r2SCAN run on H_O in a-InZnO (In:Zn = 1:3), q = +1, d(H–Zn) = 1.88, 1.90, 1.97 Å, shortest d(H–O) = 2.92 Å (remark: a learned potential made the glass; this method's wavenumbers just missed their lab check) finished: largest harmonic wavenumber of the hydrogen vibrations = 891 cm-1, Bader charge of H = -0.47 e
r2SCAN+rVV10//rev-vdW-DF2 run on reaction chd* → cyclo[CH2CHCHCHCHCH]* + H* on Ru(0001) precovered with 9.8 O per nm², 1.02 nm² cell, chd: 1,3-cyclohexadiene (remark: the same calculation in rev-vdW-DF2 missed its lab check on clean surfaces' barriers) finished: ΔEa,app (covered − clean), with gas-phase reference states = 1.20 eV
BEEF-vdW on rev-vdW-DF2 geometries run on clean Cu(100), ordered monolayer of the thiol C4H10S (R-SH → RS* + ½ H2, R = butyl), molecules packed at 4.51 per nm², 2 to a cell (remark: not checked against measurements; without the metal adatoms that real thiolates bind) finished: monolayer formation energy per molecule from the uncoated substrate and the vapor (negative values favorable) = -1.29 eV
ωB97M-V//ωB97X-D3(BJ) run on gaseous HfF2, name: hafnium difluoride (remark: not checked against measurements) finished: VDE (anion) = 1.04 eV
LDA run on noncentrosymmetric orthorhombic Pca2₁ polymorph of ZrO2, (001)-oriented film, ε = -3% (biaxial), monodomain, x1 along the long cell axis, x3 along P referenced to fluorite (remark: not checked against measurements; functionals disagree widely) finished: piezoelectric strain coefficient d33,f of a clamped thin film, normal to the film plane = -1.99 pm/V
LAK on r2SCAN geometries run on low-density amorphous structure of InGaZnO4 at 4.75 grams per cubic centimetre, In atom (bonded to 5 O at 1.97 to 2.47 Å), quenched sample no. 1, free of defects (remark: such values missed their lab check, which had only other elements; a learned potential made the glass) finished: ¹¹⁵In nuclear quadrupole coupling constant (C_Q) = -376 MHz
r2SCAN ΔSCF on r2SCAN+rVV10 geometries run on pristine RuAl(110), Cl atom (bonded to W) of intact adsorbed WOCl4, areal coverage of 1.00 per square nanometer (remark: not checked against measurements; at best metastable, as a reacted form is lower; a charge-transfer final state, so the main line may lie higher) finished: chemical shift of the chlorine 2p3/2 binding energy relative to chlorine bonded to tungsten in WOCl4 vapour, corrected by adding the work function of the adsorbate-free surface = -3.39 eV, core-hole screening part of the Cl 2p3/2 CLS relative to Cl bonded to W in an isolated WOCl4 molecule, with the pre-adsorption surface work function added to the binding energy = -2.03 eV
r2SCAN+rVV10 run on β-Si3N4(0001) with surface densities of 6.0 nm⁻² for NH2 and 6.0 nm⁻² for NH, band of the bend of NH bonded to Hf and Si (one mode per cell) at the reacting site after the step N-H* + Hf(NEtMe)4 → N-Hf(NEtMe)3* + HNEtMe, computational cell 1.5 nm² in area (remark: not checked against measurements; the product may have lower forms) finished: infrared intensity per cell for polarization perpendicular to the surface = 140 km/mol
LAK on r2SCAN geometries run on amorphous multicomponent oxide with In, Ga and Zn cations in a mole ratio of 5:1:3, In atom (neighbours O at 2.03, 2.10, 2.25 and 2.26 Å; H at 1.85 Å; nearest metal Zn at 3.10 Å; 1.85 Å from the defect) at an O vacancy holding one H (charge +1; as H on metal; the missing O was bonded to 3 In and 1 Zn; nearest metals In at 1.9 Å, In at 2.5 Å, In at 2.5 Å, Zn at 2.6 Å and In at 3.3 Å) (remark: such values missed their lab check, which had only other elements; a learned potential made the glass; includes a lasting rearrangement of the glass) finished: ¹¹⁵In nuclear quadrupole coupling constant (C_Q) = -269 MHz, asymmetry parameter η of the electric field gradient tensor = 0.50
ωB97M-V//r2SCAN+rVV10 run on α-AlF3(11-20), reaction Al(PMe3)* + 3 F* → Al vacancy + AlF3(PMe3)(g) at a top Al atom (originally bonded to 5 F), 1.39 nm² cell (remark: not checked against measurements) finished: energy to desorb the etch product = 4.22 eV
rev-vdW-DF2 run on O-transfer step from adsorbed MoOI to the Mo(110) surface, MoOI* → MoI* + O* finished: breaking Mo-O bond distance at the TS = 2.80 angstrom, abs(ν_imag) at the TS, rigid slab = 29 cm-1, Bader charge on the adsorbate in the transition state (net) = -1.32 e, ZPE correction to Ea,fwd = -0.01 eV
r2SCAN+rVV10 run on Ge-doped t-ZrO2 (P42/nmc, 6.25% Ge on cation sites), polar-phase (001) in-plane lattice, ε∥ = +1%, this phase in its lowest-energy epitaxial orientation, single quasirandom Zr30Ge2O64 supercell (remark: this method missed its lab check; the tetragonal cell is distorted, and is tetragonal only on average) finished: ⟨ε^S⟩, static relative permittivity = 34.0, clamped out-of-plane static dielectric constant with the c axis lying in the film plane = 40.4, smallest eigenvalue of the static εr tensor at zero strain change = 18.7, middle eigenvalue of the static dielectric tensor at fixed strain = 36.6, largest principal static dielectric constant at fixed strain = 46.6